DFT results

When L12 LuAl3 is calculated with r²SCAN, the unscreened plasma frequency is 6.31 eV, the √⟨v_F²⟩ is 10.2 ×10⁵ m/s and the product of resistivity and mean free path is 13.4 ×10⁻¹⁶ Ω m².
We ran r²SCAN on hexagonal elpasolite Cs2NaAlF6 and found that its ab-plane hole mass is 47 m0.
We ran r²SCAN on Hf3Zr3FeAl2 (#189) and found that its average Hf Bader charge is 0.66 e, its average Zr Bader charge is 0.91 e, its average Fe Bader charge is -1.98 e and its average Al Bader charge is -1.37 e.
We ran r²SCAN on Rh2MoGa (#123) and found that its ⟨V_Bader⟩(Rh) is 15.8 Å³, its ⟨V_Bader⟩(Mo) is 13.5 Å³ and its ⟨V_Bader⟩(Ga) is 10.8 Å³.
When Ni7Sn8 (#10) is calculated with r²SCAN, the shortest Ni–Sn distance is 2.52 Å and the smallest nickel–nickel separation d_min is 2.59 Å.
When Hf4TiZn3 (#123) is calculated with r²SCAN, the hafnium 5d occupation number per atom is 3.4, the occupied Hf 5d band center relative to the Fermi level is -1.73 eV, the titanium 3d occupation number per atom is 2.9, the occupied Ti 3d band center relative to the Fermi level is -1.05 eV, the zinc 3d occupation number per atom is 9.9 and the occupied Zn 3d band center relative to the Fermi level is -7.30 eV.
When Cu3Co4O12 (#204) is calculated with r²SCAN+U, the volume-specific absorption cross-section σ_abs/V of a small sphere in H₂O (400–700 nm) is 9.6 μm²/μm³ and the volume-specific absorption cross-section σ_abs/V of a small sphere in H₂O (700–1350 nm) is 4.0 μm²/μm³.
We ran r²SCAN on TiPd5In2 (#139) and found that its Re εr at 633 nm wavelength is 4.4 and its imaginary part of the relative permittivity at 633 nm is 47.
When SrSnS3 (#63) is calculated with r²SCAN, the calculated minimum vertical gap between the valence and conduction bands is 0.60 eV and the calculated band gap with SOC is 0.60 eV.
When ZrIrSi2 (#63) is calculated with r²SCAN, the shear elastic modulus is 47.5 GPa, the elastic modulus (E) is 131 GPa, the Poisson ratio (ν) is 0.38, the density ρ is 8.72 g/cm3, the bulk modulus B is 169 GPa and the elastic anisotropy (universal index) is 0.97.
We ran r²SCAN+rVV10 shifted to the HSE06 gap on Sr2ScInSe5 (Cmc21) and found that its calculated energy difference ΔE (absorption onset minus band gap) is 0.11 eV, its direct absorption onset at α = 10 μm⁻¹ is 3.12 eV, its absorption coefficient at 589 nm from direct transitions is 0.00 per μm and its ideal solar cell efficiency η (thickness L = 0.5 μm, direct absorption) is 13.9 %.
When Rb6Zn2O5 (#12) is calculated with r²SCAN, the mh* at 3° from [101] is 3.3 m0, the b-axis hole effective mass is 13 m0 and the mh* at 2° from [10−1] is 29 m0.